Computed values

ωB97M-V//ωB97X-D3(BJ) predicts that the gas-phase reaction Ti(SH)⁻ → Ti + SH⁻ (remark: not checked against measurements; a ground state's spin is unsure) has a D(0 K) of 1.91 eV.
LAK on r²SCAN geometries gives a Zn atom (bonded to 5 O at 2.04 to 2.22 Å) in amorphous oxide with a metal composition of In:Ga:Zn = 3:1:2 (defect-free, melt-quenched sample 6) (remark: such values missed their lab check; a learned potential made the glass) a ⁶⁷Zn quadrupolar coupling constant C_Q of -6.9 MHz.
HSE06 at r²SCAN's lattice predicts that interstitial H next to interstitial H in monoclinic HfO2 [P21/c] (charge 0, C1 symmetry, local vibrational mode: the 3rd highest of 4, a rattling of H2 mixed with its rotation, which is far from harmonic) has a harmonic frequency ω of 1110 1/cm.
r²SCAN+rVV10 gives monoclinic (P21/c) Hf0.5Zr0.5O2 with Sc on 12.5% of the cation sites and compensating vacancies on 3.12% of the O sites (stress-free, one quasi-random Hf14Zr14Sc4O62 cell) an angle between the a and c axes of the monoclinic cell (β) of 99.3 degrees and a volume per cation of 34.62 Å³.
scalar-relativistic MP2 predicts that a two-atom system of uncharged K and Mo in free space (lowest-energy state found, separate α and β spatial orbitals) (remark: unlike r2SCAN's) has a twice the total spin projection (2S_z) at 1.8 Å of 3.
HSE06 gives an As substitutional on O (As(O)) in polar orthorhombic ZrO2 (at the 4a Wyckoff position with 3 Zr + 1 O neighbours, average distance 2.23 Å) an As–O nearest-neighbour bond length for charge +5 of 1.79 angstrom, an off-center distance of the As dopant, charge state +5 of 1.60 angstrom, an As–O nearest-neighbour bond length for charge +3 of 1.84 angstrom, an off-center distance of the As dopant, charge state +3 of 1.23 angstrom, an As–O nearest-neighbour bond length for charge +1 of 1.90 angstrom and an off-center distance of the As dopant, charge state +1 of 0.74 angstrom.
r²SCAN+rVV10//rev-vdW-DF2 predicts that CH3C(O)CHC(CH2)O_ads on molybdenum (321) (remark: the same calculation in rev-vdW-DF2 missed its lab check) has an energy of formation from CH4(g), H2O(g) and H2(g) of 2.35 eV.
HSE06 (partly with r²SCAN force constants) + T-matrix and Boltzmann transport gives Ta on Ga's site in ZnInGaO4 [R3m] (ordered model, charge +2, no free-carrier scattering, 1e20 defects/cm³, averaged over directions) (remark: the same calculation in r2SCAN missed its lab check on dopants that give free carriers; the defect's scattering is probably a little low; the real, disordered material conducts heat much less well) a lattice thermal conductivity κL at 200 K of 32.3 W/(m·K), a lattice thermal conductivity κL at 400 K of 15.1 W/(m·K) and a lattice thermal conductivity κL at 600 K of 9.94 W/(m·K).
r²SCAN on r²SCAN+rVV10 geometries gives the reaction Si-N + NH3 → Si-NH2 + H-N of one molecule with one Si-N bond in hydrogenated amorphous silicon carbonitride (a-SiCN:H, 39 at.% H, Si36N22C28H54 cell) (lowest identified by screening such bonds) (remark: the same calculation in r2SCAN+rVV10 missed its lab check on reaction energies; the glass is a bond-switching model) a ΔE_rxn (vs. free molecule + empty glass, negative = favourable) of -0.98 eV.
BEEF-vdW on rev-vdW-DF2 geometries predicts that an ordered monolayer of the phosphonic acid C12H27O3P (R-PO(OH)2 → RPO3H* + ½ H2, R = dodecyl) on clean Co(0001) single-crystal surface (surface density 3.17 molecules per nm², 1 in each cell) (remark: not checked against measurements; uncertain by about 0.2 μB) has a change in the ferromagnetic slab's spin magnetic moment on monolayer formation of 0.1 μB per molecule.
LAK on r²SCAN geometries predicts that an O atom (bonded to 4 In; 2.84 Å from the defect) at an O vacancy (charge 0; the missing O was bonded to 2 In and 2 Zn; nearest metals Zn at 1.6 Å, In at 1.9 Å, In at 2.2 Å, Zn at 2.4 Å and In at 3.5 Å) in amorphous oxide with a metal composition of In:Ga:Zn = 2:1:1 (remark: such values missed their lab check; a learned potential made the glass) has a C_Q(¹⁷O) of 1.90 MHz.
rev-vdW-DF2 predicts that CF2 adsorbed on the clean NiAl(110) surface (not dissociated, surface concentration 1.08E14 cm-2) (remark: at best metastable, as a reacted form is lower in r2SCAN+rVV10) has a shortest C_ads–Ni_surf bond distance of 1.80 angstrom.
HSE06 on r²SCAN geometries gives a Ga atom (bonded to 4 O; 3.20 Å from the defect) at an O vacancy (charge 0; the missing O was bonded to 4 Ga; nearest metals Ga at 1.8 Å, Ga at 2.1 Å, Ga at 2.3 Å, Ga at 2.3 Å and Ga at 3.2 Å) in amorphous In-Ga-O with In:Ga = 1:2 (remark: such values missed their lab check; a learned potential made the glass) a ⁷¹Ga C_Q of -24.9 MHz.
PBEsol ΔSCF on r²SCAN+rVV10 geometries gives a C atom (in C4H10Ga; bonded to 3 H and C; C-C 1.53 Å) of reacted GaEt3 (split into C4H10Ga (on Al and O) and C2H5 (on Al)) on clean (0001) face of Al2O3 in the alpha phase (coverage 0.73 × 10¹⁴ cm⁻²) (remark: not checked against measurements; other products may be lower) a C 1s binding energy shift relative to C bonded to 3 H and C in gas-phase GaEt3 of 0.60 eV.
r²SCAN+rVV10 on rescaled rev-vdW-DF2 geometries predicts that a single substitutional Pt impurity in the surface plane of Rh(111) (remark: the same calculation in rev-vdW-DF2 missed its lab check on pure metals; the slab may have a lower magnetic state) has a substitutional formation energy E_form (Pt supplied by solid platinum, Rh removed to solid rhodium) of -0.46 eV and a segregation energy E_seg with respect to the same type of site at a depth of 4.3 Å (negative if this site is favoured) of -0.38 eV.
r²SCAN+rVV10 on rescaled r²SCAN geometries predicts that the bound H–vacancy pair, with the vacancy on the P site, in MoP [P-6m2, no. 187] (3 Mo and 1 P around the hydrogen atom) (remark: not checked against measurements) has a vacancy trapping energy of interstitial hydrogen neglecting zero-point energy (positive when trapping is favorable) of 0.82 eV and an energy released when the vacancy captures an interstitial H atom (positive if exothermic, with r²SCAN zero-point correction) of 0.90 eV.